First-principles data

HSE gives the complex formed by a C-on-Si antisite defect and an Al dopant on a Si site in 4H-silicon carbide (4H polytype, charge 0, spin 1/2, on the quasi-cubic site of Si and the quasi-cubic site of Si, about C1 symmetry, nucleus: Si with 4 C at 1.86 to 1.94 Å, 1.94 Å from the atom with the most spin) a net spin within the atom's Voronoi cell of 0.002 electrons, an atomic s spin population ρs (PAW sphere) of -0.003 electrons, a l = 1 component of the spin population in the atom's PAW sphere of -0.005 electrons and a d-orbital spin population in the atom's PAW sphere of 0.008 electrons.

r2SCAN on HSE06 geometries gives the complex formed by a W dopant on a Hf site and a La dopant on a Zr site in ordered Hf0.5Zr0.5O2 (Pc) (polar orthorhombic phase, Hf and Zr in alternate (001) planes, charge -3, spin 1, about C1 symmetry, nucleus: W with 6 O at 2.07 to 2.29 Å and 1 Zr at 2.85 Å, part of the defect and with the most spin) a net spin within the atom's Voronoi cell of 1.459 electrons.

DD-PBE0 on HSE06 geometries gives a Pd dopant on a Si site in zinc-blende Si0.5Ge0.5 (F-43m) (an ordered alloy, charge -1, spin 1/2, about C1 symmetry, nucleus: Si with 4 Ge at 2.40 to 2.41 Å, 3.79 Å from the atom with the most spin) (remark: not the lowest state that a search found; the ground state is unsure; sensitive to the k-mesh) a net spin within the atom's Voronoi cell of 0.046 electrons.

HSE gives O on N's site next to Ti on Al's site in wurtzite AlN (P63mc) (charge +1, spin 1/2, about Cs symmetry, nucleus: Ti with 3 N at 1.94 to 2.07 Å and 1 O at 2.10 Å, part of the defect and with the most spin) a net spin within the atom's Voronoi cell of 0.888 electrons, an atomic s spin population ρs (PAW sphere) of 0.007 electrons, a l = 1 component of the spin population in the atom's PAW sphere of 0.006 electrons and a d-orbital spin population in the atom's PAW sphere of 0.837 electrons.

PBEsol on HSE06 geometries predicts that a Cr dopant on a Sn site in rutile tin dioxide (charge +1, spin 1/2, about D2h symmetry, nucleus: Sn with 6 O at 2.06 to 2.09 Å, 5.87 Å from the atom with the most spin, mean of 4 alike) (remark: the ground state is unsure) has a net spin within the atom's Voronoi cell of 0.001 electrons.

HSE predicts that the complex formed by a W dopant on a Hf site and a Sn dopant on a Hf site in monoclinic hafnia (P2_1/c) (charge -2, spin 1, about C1 symmetry, nucleus: W with 7 O at 1.97 to 2.21 Å, part of the defect and with the most spin) has a net spin within the atom's Voronoi cell of 1.492 electrons, an atomic s spin population ρs (PAW sphere) of 0.070 electrons, a l = 1 component of the spin population in the atom's PAW sphere of 0.005 electrons, a d-orbital spin population in the atom's PAW sphere of 1.417 electrons and a Nf↑ − Nf↓ in the atom's PAW sphere of 0.001 electrons.

r2SCAN on HSE06 geometries predicts that a Zn dopant on an Y site in C-type yttria (charge 0, spin 1/2, on the Y site with 6 O at a mean 2.28 Å, about C1 symmetry, nucleus: O with 4 Y at 2.26 to 2.37 Å, 2.79 Å from the atom with the most spin) (remark: a lower, rearranged state exists) has a net spin within the atom's Voronoi cell of 0.096 electrons.

r2SCAN on HSE06 geometries gives the W interstitial in zinc-blende gallium arsenide (F-43m) (charge +2, spin 1, about C3v symmetry, nucleus: Ga with 4 As at 2.40 to 2.55 Å and 1 W at 2.56 Å, 2.56 Å from the atom with the most spin) a net spin within the atom's Voronoi cell of 0.002 electrons.

DD-PBE0 on HSE06 geometries gives In on Si's site next to interstitial Cr in diamond cubic Si (Fd-3m) (charge +1, spin 2, about Cs symmetry, nucleus: Si with 4 Si at 2.32 to 2.36 Å, 4.84 Å from the atom with the most spin, mean of 2 alike) a net spin within the atom's Voronoi cell of 0.012 electrons.

DD-PBE0 on HSE06 geometries predicts that the complex formed by an Al vacancy and a Si dopant on an Al site in alpha-aluminum oxide (R-3c) (charge -1, spin 1/2, about C1 symmetry, nucleus: Si with 6 O at 1.75 to 1.88 Å, part of the defect, 7.92 Å from the atom with the most spin) has a net spin within the atom's Voronoi cell of 0.000 electrons.

DD-PBE0 on HSE06 geometries gives a Cr dopant on a La site in hexagonal lanthana (P-3m1) (charge 0, spin 3/2, about Cs symmetry, nucleus: La with 7 O at 2.34 to 2.74 Å, 3.38 Å from the atom with the most spin, mean of 3 alike) a net spin within the atom's Voronoi cell of 0.003 electrons.

DD-PBE0 on HSE06 geometries predicts that the complex formed by a N dopant on an O site and a B dopant on a Si site in hafnon (hafnium silicate) (charge +3, spin 1/2, about C1 symmetry, nucleus: Hf with 8 O at 2.06 to 2.59 Å, 3.37 Å from the atom with the most spin) has a net spin within the atom's Voronoi cell of 0.012 electrons.

r2SCAN on HSE06 geometries predicts that the complex formed by a Ti dopant on a Si site and a Si-on-N antisite defect in beta-silicon nitride (P6_3/m) (charge +2, spin 3/2, on the N site with 3 Si at a mean 1.74 Å, about Cs symmetry, nucleus: Si with 3 N at 1.73 to 1.76 Å, 2.56 Å from the atom with the most spin, mean of 2 alike) (remark: the ground state is unsure) has a net spin within the atom's Voronoi cell of 0.168 electrons.

r2SCAN on HSE06 geometries gives the complex formed by the F interstitial and a Nb dopant on a Zr site in baddeleyite (zirconium dioxide) (charge +1, spin 1/2, about C1 symmetry, nucleus: F with 2 O at 2.11 to 2.36 Å and 3 Zr at 2.25 to 2.44 Å, part of the defect, 2.11 Å from the atom with the most spin) (remark: a lower, rearranged state exists) a net spin within the atom's Voronoi cell of 0.093 electrons.

HSE predicts that the complex formed by a Ga vacancy and an O dopant on a P site in zinc-blende gallium phosphide (F-43m) (charge 0, spin 1, about C3v symmetry, nucleus: Ga with 4 P at 2.36 to 2.37 Å, 4.6 Å from the atom with the most spin, mean of 6 alike) has a net spin within the atom's Voronoi cell of -0.001 electrons, an atomic s spin population ρs (PAW sphere) of -0.001 electrons, a l = 1 component of the spin population in the atom's PAW sphere of -0.002 electrons and a d-orbital spin population in the atom's PAW sphere of 0.001 electrons.

PBEsol on HSE06 geometries predicts that a Mo dopant on a Ti site in rutile titanium dioxide (charge 0, spin 1, about C2h symmetry, nucleus: Ti with 6 O at 1.93 to 1.98 Å, 3.58 Å from the atom with the most spin, mean of 2 alike) has a net spin within the atom's Voronoi cell of 0.045 electrons.